Formula & Case & Method & Remark & Result \\
\hline
clean Ru(0001) surface & reaction Hf(OtBu)4 → C16H35HfO4* + H* (by C-H scission; Hf(OtBu)4 = tetrakis(tert-butoxo)hafnium) at a full inhibitor layer of acetic acid (bound by AcOH → C2H3O2* + ½ H2; 7.6 per nm²), less one molecule per cell,, cell footprint 1.57 nm², gas pressure set to 10 Pa & transition-state theory on optB88-vdW//r2SCAN+rVV10 & not checked against measurements; with estimated vibrations & Arrhenius E$_{a}$ of the reaction from the adsorbed state at 250 °C 1.98 eV; decadic logarithm of the rate coefficient in s⁻¹ for reaction out of the adsorbed state at 250 °C -7.8; decadic logarithm of the reverse reaction rate constant, k in s⁻¹, at 250 °C 9.2; lg of the reactive collision probability at the surface at 250 °C -20.0 \\
bare amorphous Al$_{2}$O$_{3}$ substrate & reaction SiMe3(NMe2) → SiMe3* + NMe2* (SiMe3(NMe2) = (dimethylamino)trimethylsilane), cell footprint 1.11 nm², gas pressure set to 10 Pa & transition-state theory on r2SCAN+rVV10 & this method missed its lab check on sticking probabilities; one patch of a glass that a learned potential made & Arrhenius E$_{a}$ of the reaction from the adsorbed state at 250 °C 0.40 eV; log10 A (s⁻¹), reaction from the adsorbed state, 250 °C 12.1; decadic logarithm of the rate coefficient in s⁻¹ for reaction out of the adsorbed state at 250 °C 8.3; decadic logarithm of the reverse reaction rate constant, k in s⁻¹, at 250 °C 4.7; log10 of the gross forward rate per site in s⁻¹ at 250 °C, not corrected for the reverse reaction 4.3 \\
a-Si$_{3}$N$_{4}$ with an areal density of 4.3 per nm² for NH$_{2}$ and 4.3 per nm² for NH & reaction Ru(chd)(CO)3 → RuC9H8O3(NH2)* (in which the surface's Si-N bond parts, with what it took from the surface in brackets; Ru(chd)(CO)3 = tricarbonyl(1,3-cyclohexadiene)ruthenium) at a full inhibitor layer of acetic acid (bound by AcOH + NH2* → C2H3O2* + NH3; 4.3 per nm²), less one molecule per cell,, cell footprint 1.16 nm², gas pressure set to 10 Pa & transition-state theory on r2SCAN+rVV10 & not checked against measurements; its edge-sharing tetrahedra may be unusually reactive; one patch of a glass that a learned potential made; the slab has a lower form; with estimated vibrations & Arrhenius E$_{a}$ of the reaction from the adsorbed state at 250 °C 1.37 eV; log10 A (s⁻¹), reaction from the adsorbed state, 250 °C 10.9; decadic logarithm of the rate coefficient in s⁻¹ for reaction out of the adsorbed state at 250 °C -2.3; decadic logarithm of the reverse reaction rate constant, k in s⁻¹, at 250 °C -1.8; log10 of the gross forward rate per site in s⁻¹ at 250 °C, not corrected for the reverse reaction -9.6 \\
clean Cu(111) surface & reaction SiH(NMe2)3 → Si(NMe2)3* + H* (SiH(NMe2)3 = tris(dimethylamino)silane), cell footprint 0.88 nm², gas pressure set to 10 Pa & transition-state theory on rev-vdW-DF2//r2SCAN+rVV10 & this method missed its lab check on sticking probabilities & Arrhenius E$_{a}$ of the reaction from the adsorbed state at 250 °C 0.15 eV; decadic logarithm of the rate coefficient in s⁻¹ for reaction out of the adsorbed state at 250 °C 11.3; decadic logarithm of the reverse reaction rate constant, k in s⁻¹, at 250 °C 9.1; lg of the reactive collision probability at the surface at 250 °C -1.2 \\
clean Co(0001) surface & reaction Hf(NMe2)4 → C8H23HfN4* + H* (by C-H scission; Hf(NMe2)4 = tetrakis(dimethylamido)hafnium) at a full inhibitor layer of 3-hexyne (bound by hexyne → C6H9* + ½ H2; 3.4 per nm²), cell footprint 1.47 nm², gas pressure set to 10 Pa & transition-state theory on optB88-vdW//r2SCAN+rVV10 & not checked against measurements; a higher saddle may lie on the way; with estimated vibrations & Arrhenius E$_{a}$ of the reaction from the adsorbed state at 250 °C 2.28 eV; decadic logarithm of the rate coefficient in s⁻¹ for reaction out of the adsorbed state at 250 °C -12.1; lg of the reactive collision probability at the surface at 250 °C -23.0 \\
methylated amorphous SiO$_{2}$ with 2.8 × 10¹⁴ Si-CH$_{3}$/cm² and 1.4 × 10¹⁴ OH/cm² (SiOCH model) & reaction C4H10O3P* + H2 → BuPO3H2 + H* at a full inhibitor layer of butylphosphonic acid (bound by BuPO3H2 + OH* → PC4H10O3* + H2O; 0.7 per nm²), cell footprint 1.45 nm², gas pressure set to 10 Pa & transition-state theory on r2SCAN+rVV10 & this method missed its lab check on layers' densities and losses; one patch of a glass that a learned potential made; the slab may have a lower form & Arrhenius E$_{a}$ of the reaction from the adsorbed state at 250 °C 1.63 eV; log10 A (s⁻¹), reaction from the adsorbed state, 250 °C 10.4; decadic logarithm of the rate coefficient in s⁻¹ for reaction out of the adsorbed state at 250 °C -5.3; decadic logarithm of the reverse reaction rate constant, k in s⁻¹, at 250 °C 7.1; k$_{B}$ T² d ln k$_{des}$/dT for the gaseous product at 250 °C 0.57 eV; log₁₀ of the Arrhenius prefactor for desorption of the gaseous reaction product, in s⁻¹, at 250 °C 18.2 \\
a-WO$_{3}$ surface (4.1 OH nm⁻²) representing the native oxide of tungsten & reaction O-H* + MoOCl4 → O-MoOCl3* + HCl, cell footprint 1.46 nm², gas pressure set to 10 Pa & transition-state theory on r2SCAN+rVV10 & this method missed its lab check on sticking probabilities; a lower path may exist; one patch of a glass that a learned potential made; the saddle may be that of another motion & Arrhenius E$_{a}$ of the reaction from the adsorbed state at 250 °C 0.81 eV; log10 A (s⁻¹), reaction from the adsorbed state, 250 °C 13.2; decadic logarithm of the rate coefficient in s⁻¹ for reaction out of the adsorbed state at 250 °C 5.3; decadic logarithm of the reverse reaction rate constant, k in s⁻¹, at 250 °C 7.6; lg of the reactive collision probability at the surface at 250 °C -3.4 \\
clean W(110) surface & reaction Mo(MeCp)(CO)2(NO) → O* + C8H7MoNO2* (Mo(MeCp)(CO)2(NO) = dicarbonyl(methylcyclopentadienyl)(nitrosyl)molybdenum) at a full inhibitor layer of acetylacetone (enol) (bound by Hacac → C5H7O2* + ½ H2; 2.7 per nm²), cell footprint 1.48 nm², gas pressure set to 10 Pa & transition-state theory on optB88-vdW//r2SCAN+rVV10 & not checked against measurements; from a constrained structure, not a true saddle; the top may be a constrained point on the way into the layer; with estimated vibrations & Arrhenius E$_{a}$ of the reaction from the adsorbed state at 250 °C 0.92 eV; decadic logarithm of the rate coefficient in s⁻¹ for reaction out of the adsorbed state at 250 °C 0.4; lg of the reactive collision probability at the surface at 250 °C -11.8 \\
amorphous Si2N2O with 1.7 NH2, 3.4 OH and 3.4 NH per nm² & reaction PH2(tBu) → C4H10P* + H* (by P-H scission, with the H going to the surface's N or O, opening one of the surface's Si-N bonds; PH2(tBu) = (tert-butyl)phosphine), 1.18 nm² cell, gas at 10 Pa & transition-state theory on HSE06-D3(BJ)//r2SCAN+rVV10 & r2SCAN+rVV10 missed its lab check on sticking probabilities; its edge-sharing tetrahedra may be unusually reactive; one patch of a glass that a learned potential made; the slab has a lower form & Arrhenius E$_{a}$ of the reaction from the adsorbed state at 250 °C 1.72 eV; decadic logarithm of the rate coefficient in s⁻¹ for reaction out of the adsorbed state at 250 °C -5.1; decadic logarithm of the reverse reaction rate constant, k in s⁻¹, at 250 °C -2.9; log10 of the gross forward rate per site in s⁻¹ at 250 °C, not corrected for the reverse reaction -11.8 \\
TiN(100) (clean surface) & reaction [C5H7O2]* + Ru(tmm)(CO)3 → [C5H7O2]Ru(tmm)(CO)2* + CO (Ru(tmm)(CO)3 = tricarbonyl(trimethylenemethane)ruthenium) at a full inhibitor layer of acetylacetone (enol) (bound by Hacac → C5H7O2* + ½ H2; 3.4 per nm²), less one molecule per cell,, cell footprint 1.78 nm², gas pressure set to 10 Pa & transition-state theory on optB88-vdW//r2SCAN+rVV10 & not checked against measurements; a structure isn't fully relaxed; from a constrained structure, not a true saddle; its electronic state is in doubt; with estimated vibrations & Arrhenius E$_{a}$ of the reaction from the adsorbed state at 250 °C 2.28 eV; decadic logarithm of the rate coefficient in s⁻¹ for reaction out of the adsorbed state at 250 °C -10.9 \\
clean Mo(110) surface & reaction Ru(PhEt)(Et-chd) → C16H21Ru* + H* (by C-H scission; Ru(PhEt)(Et-chd) = (1-ethyl-1,4-cyclohexadiene)(ethylbenzene)ruthenium), cell footprint 1.12 nm², gas pressure set to 10 Pa & transition-state theory on optB88-vdW//r2SCAN+rVV10 & r2SCAN+rVV10 missed its lab check on sticking probabilities; crowded by its periodic images; the adsorbed molecule has a nearly broken bond & Arrhenius E$_{a}$ of the reaction from the adsorbed state at 250 °C 0.24 eV; decadic logarithm of the rate coefficient in s⁻¹ for reaction out of the adsorbed state at 250 °C 11.4 \\
non-crystalline HfO$_{2}$ with 6.7 surface OH groups per square nanometer & reaction Hf(NMe2)4 → HfC8H24N4(H)* (in which the surface's O-H bond parts, with what it took from the surface in brackets; Hf(NMe2)4 = tetrakis(dimethylamido)hafnium) at a full inhibitor layer of pyrrole (bound by pyrrole + OH* → C4H4N* + H2O; 3.3 per nm²), cell footprint 1.19 nm², gas pressure set to 10 Pa & transition-state theory on rev-vdW-DF2//r2SCAN+rVV10 & not checked against measurements; from a constrained structure, not a true saddle; one patch of a glass that a learned potential made; the top may be a constrained point on the way into the layer; with estimated vibrations & Arrhenius E$_{a}$ of the reaction from the adsorbed state at 250 °C 0.48 eV; decadic logarithm of the rate coefficient in s⁻¹ for reaction out of the adsorbed state at 250 °C 3.1; decadic logarithm of the reverse reaction rate constant, k in s⁻¹, at 250 °C 3.0; log10 of the gross forward rate per site in s⁻¹ at 250 °C, not corrected for the reverse reaction -5.0 \\